r2SCAN+rVV10 shifted to the HSE06 gap run on PbMg3Cl8 (R-3m) finished: long-wavelength refractive index = 1.81, high-frequency dielectric constant = 3.28, n(589 nm) = 1.85, birefringence Δn at long wavelengths = 0.066, birefringence Δn at 589 nm = 0.072, V_d = 34
r2SCAN+U shifted to the HSE06 gap run on Ba2Ni3F10 (C2/m) finished: long-wavelength refractive index = 1.57, high-frequency dielectric constant = 2.47, n(589 nm) = 1.58, birefringence Δn at long wavelengths = 0.007, birefringence Δn at 589 nm = 0.007, V_d = 76
r2SCAN+U shifted to the HSE06 gap run on RbZnMoF6 (Imma) finished: long-wavelength refractive index = 1.50, high-frequency dielectric constant = 2.26, n(589 nm) = 1.52, birefringence Δn at long wavelengths = 0.019, birefringence Δn at 589 nm = 0.020, V_d = 58
r2SCAN+U shifted to the HSE06 gap run on V2O3F (Amm2) finished: long-wavelength refractive index = 2.50, high-frequency dielectric constant = 6.27, n(589 nm) = 3.36, birefringence Δn at long wavelengths = 0.212, birefringence Δn at 589 nm = 0.560, energy at which direct absorption first reaches 1 per micrometre = 2.07 eV
r2SCAN+rVV10 shifted to the HSE06 gap run on Li2PbNpBr8 (P-1) finished: long-wavelength refractive index = 1.96, high-frequency dielectric constant = 3.84, n(589 nm) = 2.04, birefringence Δn at long wavelengths = 0.096, birefringence Δn at 589 nm = 0.124, energy at which direct absorption first reaches 1 per micrometre = 2.53 eV
r2SCAN+rVV10 shifted to the HSE06 gap run on RbTcHCl6 (P1) finished: long-wavelength refractive index = 1.95, high-frequency dielectric constant = 3.81, n(589 nm) = 2.04, birefringence Δn at long wavelengths = 0.187, birefringence Δn at 589 nm = 0.223, V_d = 13
r2SCAN shifted to the HSE06 gap with spin–orbit coupling run on LiTlI4 (I-4) finished: long-wavelength refractive index = 2.26, high-frequency dielectric constant = 5.10, n(589 nm) = 2.77, birefringence Δn at long wavelengths = 0.006, birefringence Δn at 589 nm = 0.055, energy at which direct absorption first reaches 1 per micrometre = 1.88 eV
r2SCAN+U shifted to the HSE06 gap run on Co2Ge3O8 (C2/m) finished: long-wavelength refractive index = 1.91, high-frequency dielectric constant = 3.64, n(589 nm) = 1.94, birefringence Δn at long wavelengths = 0.048, birefringence Δn at 589 nm = 0.050, V_d = 41
r2SCAN+U+rVV10 shifted to the HSE06 gap run on K2TlCrCl6 (P2_1/c) finished: long-wavelength refractive index = 1.85, high-frequency dielectric constant = 3.42, n(589 nm) = 1.92, birefringence Δn at long wavelengths = 0.020, birefringence Δn at 589 nm = 0.026, V_d = 15
r2SCAN+rVV10 shifted to the HSE06 gap run on C13H14ClN3O2 (P2_1) finished: long-wavelength refractive index = 1.74, high-frequency dielectric constant = 3.04, n(589 nm) = 1.79, birefringence Δn at long wavelengths = 0.239, birefringence Δn at 589 nm = 0.272, V_d = 24
r2SCAN+rVV10 shifted to the HSE06 gap run on GaSbO3 (R-3) finished: long-wavelength refractive index = 1.98, high-frequency dielectric constant = 3.92, n(589 nm) = 2.04, birefringence Δn at long wavelengths = 0.112, birefringence Δn at 589 nm = 0.125, V_d = 24
r2SCAN+rVV10 shifted to the HSE06 gap run on Na2Pb3Cl8 (C2/m) finished: long-wavelength refractive index = 1.90, high-frequency dielectric constant = 3.61, n(589 nm) = 1.96, birefringence Δn at long wavelengths = 0.016, birefringence Δn at 589 nm = 0.018, V_d = 23
r2SCAN+rVV10 shifted to the HSE06 gap run on C18H18Br2N2 (P2_1/c) finished: long-wavelength refractive index = 1.80, high-frequency dielectric constant = 3.23, n(589 nm) = 1.86, birefringence Δn at long wavelengths = 0.420, birefringence Δn at 589 nm = 0.498, V_d = 18
r2SCAN shifted to the HSE06 gap run on Zn2OS (I-42d) finished: long-wavelength refractive index = 2.20, high-frequency dielectric constant = 4.84, n(589 nm) = 2.31, birefringence Δn at long wavelengths = 0.012, birefringence Δn at 589 nm = 0.001, energy at which direct absorption first reaches 1 per micrometre = 2.65 eV
r2SCAN+rVV10 shifted to the HSE06 gap run on K3PmHo2Se6 (C2/m) finished: long-wavelength refractive index = 2.28, high-frequency dielectric constant = 5.21, n(589 nm) = 2.43, birefringence Δn at long wavelengths = 0.129, birefringence Δn at 589 nm = 0.178, V_d = 11
r2SCAN shifted to the HSE06 gap run on CsRuTeO6 (Imma) finished: long-wavelength refractive index = 2.37, high-frequency dielectric constant = 5.64, n(589 nm) = 2.77, birefringence Δn at long wavelengths = 0.468, birefringence Δn at 589 nm = 0.938, energy at which direct absorption first reaches 1 per micrometre = 2.25 eV
r2SCAN+rVV10 shifted to the HSE06 gap run on AgF2 (Pbcn) finished: long-wavelength refractive index = 2.19, high-frequency dielectric constant = 4.79, n(589 nm) = 2.53, birefringence Δn at long wavelengths = 0.748, birefringence Δn at 589 nm = 1.181, energy at which direct absorption first reaches 1 per micrometre = 2.61 eV
r2SCAN+U shifted to the HSE06 gap run on La3MgTi4O12 (P1) finished: long-wavelength refractive index = 2.34, high-frequency dielectric constant = 5.48, n(589 nm) = 2.47, birefringence Δn at long wavelengths = 0.087, birefringence Δn at 589 nm = 0.342, energy at which direct absorption first reaches 1 per micrometre = 1.77 eV
r2SCAN+rVV10 shifted to the HSE06 gap run on Pb2SeS (R-3m) finished: long-wavelength refractive index = 3.90, high-frequency dielectric constant = 15.2, n(589 nm) = 4.95, birefringence Δn at long wavelengths = 0.001, birefringence Δn at 589 nm = 0.043, energy at which direct absorption first reaches 1 per micrometre = 0.94 eV
r2SCAN+rVV10 shifted to the HSE06 gap run on C17H17NO2S (P2_1) finished: long-wavelength refractive index = 1.82, high-frequency dielectric constant = 3.30, n(589 nm) = 1.87, birefringence Δn at long wavelengths = 0.090, birefringence Δn at 589 nm = 0.101, V_d = 23
r2SCAN+rVV10 shifted to the HSE06 gap run on CaY2Te4 (Imma) finished: long-wavelength refractive index = 2.72, high-frequency dielectric constant = 7.40, n(589 nm) = 3.16, birefringence Δn at long wavelengths = 0.072, birefringence Δn at 589 nm = 0.192, energy at which direct absorption first reaches 1 per micrometre = 2.40 eV
r2SCAN+rVV10 shifted to the HSE06 gap run on NaGaPaCl6 (P-31c) finished: long-wavelength refractive index = 1.75, high-frequency dielectric constant = 3.05, n(589 nm) = 1.78, birefringence Δn at long wavelengths = 0.012, birefringence Δn at 589 nm = 0.011, V_d = 35
r2SCAN+rVV10 shifted to the HSE06 gap run on C16H11AgN4O3 (P-1) finished: long-wavelength refractive index = 1.96, high-frequency dielectric constant = 3.84, n(589 nm) = 2.11, birefringence Δn at long wavelengths = 0.876, birefringence Δn at 589 nm = 1.117, energy at which direct absorption first reaches 1 per micrometre = 2.42 eV
r2SCAN shifted to the HSE06 gap run on Li3ReO4 (P2/c) finished: long-wavelength refractive index = 2.76, high-frequency dielectric constant = 7.62, n(589 nm) = 3.41, birefringence Δn at long wavelengths = 1.112, birefringence Δn at 589 nm = 2.229, energy at which direct absorption first reaches 1 per micrometre = 1.31 eV